α-cristobalite SiO2(101) with 4.9 F per nm², etch step (*O)3SiF + H(g) → (*O)2SiF• + *OH (H• breaking the Si-O back bond, from the O side), 1.63 nm² cell
functional: transition-state theory on HSE06-D3(BJ)//r2SCAN+rVV10
remark: this method missed its lab check on barriers; a lower path may exist; semilocal DFT tends to lower or remove radicals' barriers
log10 of the rate of crossing the barrier in s⁻¹ (from the gas at 1 Torr, per free site, 25 °C): -24.9
log10 of the rate of crossing the barrier in s⁻¹ (from the gas at 1 Torr, per free site, 250 °C): -12.0
log10 of the rate of crossing the barrier in s⁻¹ (from the gas at 1 Torr, per free site, 600 °C): -5.1